DFT results

Compound & Symmetry & Case & Method & Remark & Result \\
\hline
BaIrTe & P$\bar{6}$m2 & - & r2SCAN+rVV10 & - & density of states within about 0.2 eV of the Fermi level 0.826 states/eV per atom \\
CuInSb$_2$ & P2/m & in the unit cell of InAuSb$_2$ & r²SCAN & doubtful & mean Fermi velocity 7.333 10⁵ m/s \\
K$_2$O$_8$SSe & P1 & - & MACE-MPA-0 (machine-learned potential) & - & bulk modulus 17 GPa \\
BaBiO$_6$P & P312 & - & AM05 & doubtful & hole mass (harmonic mean over directions) 5.222 m_e \\
C$_2$TaTi & Pmmn & - & r²SCAN & - & density of states within about 0.2 eV of the Fermi level 0.281 states/eV per atom; shear modulus (Hill average) 218.4 GPa; Young's modulus (Hill average) 526.5 GPa; Poisson's ratio (Hill average) 0.205; longitudinal speed of sound in a polycrystal 7.746 km/s; transverse speed of sound in a polycrystal 4.717 km/s \\
Al$_4$Co$_2$Fe & I4/mmm & - & GGA-PBEsol & - & density of states within about 0.2 eV of the Fermi level 0.444 states/eV per atom; spin polarisation near the Fermi level 6.32 %; shear modulus (Hill average) 103.3 GPa; Young's modulus (Hill average) 255.4 GPa; elastic constant C11 291.4 GPa; elastic constant C12 98.81 GPa \\
FePdSc$_2$ & P4/mmm & - & HSE & - & volume 16 Å³/atom \\
CdHgZn2S4 & Cm & - & HLE16 & - & hole mass (harmonic mean over directions) 0.683 m_e \\
CuInTiZn & F$\bar{4}$3m & - & optB88-vdW & - & volume 16 Å³/atom \\
CNNb$_2$Ta$_2$ & P3m1 & - & HSE & - & density of states within about 0.2 eV of the Fermi level 0.314 states/eV per atom; shear modulus (Hill average) 139.4 GPa; Young's modulus (Hill average) 357.3 GPa; elastic constant C11 477.3 GPa; elastic constant C12 160.3 GPa; elastic constant C13 171.8 GPa \\
Al$_3$PtY$_2$ & R$\bar{3}$m & - & HSEsol & - & density of states within about 0.2 eV of the Fermi level 0.485 states/eV per atom \\
Lu2AsBi & R-3m & - & r²SCAN & - & volume 26 Å³/atom \\
KNaO$_6$Ta$_2$ & Fm$\bar{3}$m & - & GGA-PBEsol & - & electron effective mass 0.39 m_e \\
low cristobalite (silica) & - & uniaxial [001] strain of +1% & non-SCC DFTB (tight binding) & - & energy relative to the unstrained cell 0.157 meV/atom; uniaxial stress, positive in tension 0.376 GPa \\
PtS$_3$Se$_3$Sn$_2$ & P1 & - & r2SCAN+rVV10 & - & volume 24 Å³/atom \\
Na2Li2CaP2 & R-3m & - & PET-OMAD-S (machine-learned potential) & - & lowest optical phonon at the zone centre (negative if imaginary) 134.9 cm⁻¹ \\